First-principles data

WTe3Se8 (R-3m, No. 166), at 4 GPa by rev-vdW-DF2 → lowest optical-branch frequency at the BZ center (negative for an imaginary mode) 45.71 cm⁻¹
CaCoPtO6 (calcium cobalt platinum oxide) (P312, No. 149), on the lattice of CaIrPtO6 by GGA-PBEsol → mean density of states in a window of roughly ±0.2 eV centred on E_F 0.581 states/eV per atom, DOS spin polarization near E_F -46.89 %
Ba2NCl (R-3m) by PBE0@PBE → computed minimum direct band gap 2.697 eV
ordered ZrSSe0.5Te0.5 (P3m1, No. 156) by LDA → mean density of states in a window of roughly ±0.2 eV centred on E_F 0.226 states/eV per atom
ordered PbS0.25Se0.5Te0.25 (P2/m, No. 10), +1.6% biaxial strain in the (001) plane by r²SCAN → lattice constant a 7.743 Å, cell parameter along the b axis 4.472 Å, lattice constant c 7.524 Å, crystallographic density D_x 7.779 g cm⁻³, average nearest-neighbor distance 3.092 Å, min. S–1NN distance 3.066 Å
pyrite-type GeN2 (Pa-3), +1.5% biaxial strain in the (001) plane by r²SCAN+D3(BJ) → lowest optical-branch frequency at the BZ center (negative for an imaginary mode) 219.3 cm⁻¹, average high-frequency dielectric constant 6.831, mean long-wavelength refractive index 2.614
Nb2Co2GaSb (niobium cobalt gallium antimonide) (I-42d, No. 122) by vdW-DF2 → directionally averaged hole effective mass (harmonic mean) 0.530 m_0
NaHg2AlS4 (sodium mercury aluminum sulfide) (I-42m, No. 121) by PET-OMat-S+D3(BJ) (machine-learned potential) → bulk modulus B 48 GPa